hexagonal boron nitride, nearest-neighbor C_N–Be_B pair, at the measured lattice, charge 0, spin 1, about C2v symmetry, nucleus: Be with 2 N at 1.51 Å and 1 C at 1.76 Å, part of the defect, 1.76 Å from the atom with the most spin by hybrid DFT (HSE06) (remark: the ground state is unsure) -> principal ⁹Be hyperfine value (smallest in size) -2.38 MHz, principal ⁹Be hyperfine value (middle in size) -2.64 MHz, principal ⁹Be hyperfine value (largest in size) -11.7 MHz